Computed values

A neutral Sn antisite on the Ge site in ordered Sn0.5Ge0.5O2 (Pmn21) (24 atoms per supercell) was studied in PBE+D3, where its calculated maximum gap around the Fermi energy equals 1.186 eV and its calculated occupied-unoccupied gap equals 1.186 eV.

Within HSE06, rock salt lead(II) selenide(001) surface (film thickness 6.2 Å) is found to have a calculated minimum vertical band gap of 1.958 eV. In experiments on bulk PbSe (rocksalt, Fm-3m), the smallest direct gap is 0.29 eV (300 K).

Within PET-OMat-S (machine-learned potential), a substitutional Pb impurity at the In site (site 4 of 5) in In5N2P3 (Cm) (1-in-15 replacement) is found to have an energy of substitution of 1.1 eV.

A neutral P interstitial in GaAl2PAs2 (P3m1) (24-atom cell, from the pure elements) was studied in r2SCAN (remark: doubtful: it includes the strain energy of another functional's geometry), where its defect formation energy equals 3.4 eV.

Within r²SCAN+rVV10, a (001) slab of wulfenite (lead(II) molybdate) (I41/a) (film thickness 6.2 Å) is found to have an electron affinity χ of 3.9 eV.

A neutral Te vacancy (3-fold site) in a sheet of bismuth(III) telluride (35 atoms per supercell) was studied in HSE06, where its electron affinity χ equals 4.3 eV.

Within revPBE, Zn3SSe2(100) surface (Cmc21) (film thickness 17.6 Å) is found to have a calculated band-gap energy of 2.3 eV.

Within PBEsol, AlCuCo (F-43m) is found to have a length of lattice vector a of 5.474 Å, a density of 6.051 g/cm^3, a mean distance to the closest neighbouring atom of 2.371 Å and a minimum atomic pair distance r_min of 2.371 Å.

A15 SnV3 was studied in r²SCAN+rVV10 (remark: doubtful), where its N(E) within ~0.4 eV of E_F equals 1.083 states/eV per atom.

titanium monoselenide(10-10) surface (P63/mmc) (film thickness 5.8 Å) was studied in SevenNet-0 (machine-learned potential), where its surface energy σ equals 0.4 J/m².

Within SevenNet-l3i5 (machine-learned potential), HfCaO2F2 (R3m) is found to have a B_0 of 124 GPa.

antifluorite rubidium selenide(110) surface (film thickness 11.5 Å) was studied in r2SCAN, where its surface energy σ equals 0.2 J/m².